{"compound": "Ti4GeC3", "space_group": "#166", "method": "r2SCAN meta-GGA", "weighted surface energy of the Wulff shape [J/m2]": 1.70, "flatness of the equilibrium crystal habit": 1, "crystal elongation from the Wulff construction": 1.06, "sphericity of the Wulff shape": 0.83, "formation energy E_f of 5 nm NPs [eV/atom]": -0.750}